Simulation summary

Task: estimate the r2SCAN result for NbRuSi2 [Pnnm].
Answer: shear modulus 113 GPa and Young's modulus 288 GPa

Q: What does r2SCAN+rVV10 give for the neutral V_Bi defect in NaBiS₂ (sodium bismuth sulfide) [C2/m] (Bi-rich)?
A: The formation energy is 3.20 eV.

Task: estimate the r2SCAN result for the (011̄2) face of Ag₃Mo₂O₈ [R3̄m] (slab: large).
Answer: adsorption energy of F by r2SCAN 1.28 eV

Task: estimate the r2SCAN result for AgInS₄Zn₂ [I4̄2m].
Answer: shear modulus 23 GPa and Young's modulus 63 GPa

Task: estimate the r2SCAN result for NdAlF6 [R-3] (remark: 4f levels left out).
Answer: calculated least direct gap 8.51 eV

Task: estimate the r2SCAN result for HfN₅Y₄ [P3̄m1].
Answer: volume 13.9 Å³/atom

Q: What does the study of adsorption in HSE06 (starting from r2SCAN's structures) give for the (0001) surface of InAlO3 [R-3] (slab: large)?
A: The adsorption energy of OH by HSE06 is 1.78 eV.

Task: estimate the r2SCAN+rVV10 result for N₄Si₂W [P6₃/mmc].
Answer: shear modulus 102 GPa and Young's modulus 247 GPa

Q: What does r2SCAN+rVV10 give for Cl₄La₂Ni [I4/m] (non-spin-polarized)?
A: The density is 4.14 g/cm³, the cohesive energy is 4.62 eV/atom and the states at Fermi level is 0.063 per eV per atom.

Q: What does r2SCAN give for LiCu5Nb2S8 [I-4m2]?
A: The magnetic moment is 0.00 μB/atom.

Q: What does r2SCAN+rVV10 give for BSe [Cmc21]?
A: The barrier to sliding is 0.90 meV/Å² and the barrier to sliding, at the harder gap if there are two is 0.90 meV/Å².

Task: estimate the HSE06 result for K₃Mo₄Sb₃Se₃Tc₂ [Amm2].
Answer: calculated band gap 0.62 eV

Task: estimate the r2SCAN result for Mg2TaN3 [Cmcm].
Answer: magnetic moment 0.00 μB/atom

Task: estimate the PET-MAD result for the (100) face of NbO-type tungsten mononitride.
Answer: adsorption energy of whole N2 by a learned potential, which relaxed the structures -1.06 eV

Q: What does r2SCAN give for AlAu₂ThTl [P4/nmm]?
A: The density is 12.83 g/cm³, the energy above competing phases is 65 meV/atom, the cohesive energy is 4.25 eV/atom and the states at Fermi level is 0.42 per eV per atom.

Task: estimate the r2SCAN result for the (331) face of Os₂SiTa [Fm3̄m].
Answer: work function 4.80 eV